{"compound": "ZrIr", "space_group": "Pnma, #62", "method": "GGA-PBEsol", "theoretical band gap [eV]": 0.00}
{"compound": "Ti2TaAu2B4", "space_group": "P21/m, #11", "method": "r²SCAN", "shear modulus [GPa]": 107, "Young's modulus [GPa]": 274}
{"compound": "CuHgBeAlTe4", "space_group": "P2221, #17", "method": "r2SCAN+rVV10", "theoretical band gap [eV]": 1.14}
{"compound": "monoclinic InSe", "method": "HSE06 with spin-orbit coupling", "theoretical band gap [eV]": 1.56, "experiment": "InSe (phase not stated): band gap 1.26 eV (direct)"}
{"compound": "InRe3N6", "space_group": "P63/mcm, #193", "method": "r²SCAN", "energy of formation [eV/atom]": -0.15}
{"compound": "Sr3Hf4N7", "space_group": "P21/m", "method": "r²SCAN", "theoretical band gap [eV]": 0.00}
{"compound": "ordered Hg0.25Zn0.75Te", "space_group": "P-43m, #215", "method": "r2SCAN+rVV10", "bulk modulus [GPa]": 50}
{"compound": "Cs3AsS4(011) surface", "space_group": "Pnma, #62", "method": "r2SCAN+rVV10", "surface energy [J/m2]": 0.28}
{"compound": "Cu2As", "space_group": "P4/nmm", "method": "r²SCAN", "net moment [μB/atom]": 0.00}
{"compound": "CsBa3(CN2)(N3)F4", "space_group": "P-42m, #111", "method": "r2SCAN+rVV10", "bulk modulus [GPa]": 45}
{"compound": "ReBr3(11-23) surface", "space_group": "R-3m, #166", "method": "the study of adsorption in HSE06 (starting from r2SCAN+rVV10's structures)", "adsorption energy of CO by HSE06 [eV]": -0.25}
{"compound": "CsSi3P2", "space_group": "C2/m", "method": "r2SCAN+rVV10", "mean surface energy of the equilibrium shape [J/m²]": 0.56, "share of the equilibrium shape on its main form of face [%]": 50, "flatness of the equilibrium shape": 2.25, "elongation of the equilibrium shape": 1.11, "sphericity of the equilibrium shape": 0.80, "formation energy of a 5 nm particle [eV per atom]": -0.217}
{"compound": "Rb16K16NaO8Cl15", "space_group": "P2, #3", "method": "r2SCAN+rVV10", "energy of formation [eV/atom]": -1.71}
{"compound": "Tb4Y12As15Te", "space_group": "Im-3m, #229", "method": "r2SCAN+rVV10", "density [g/cm³]": 6.19, "energy above competing phases [meV/atom]": -1, "states at Fermi level [per eV per atom]": 0.10}
{"compound": "BaSc12Al6N9", "space_group": "P-31m", "method": "r²SCAN", "bulk modulus [GPa]": 75}
{"compound": "LuSbBr3", "space_group": "P-3, #147", "method": "HSE06", "theoretical band gap [eV]": 1.45}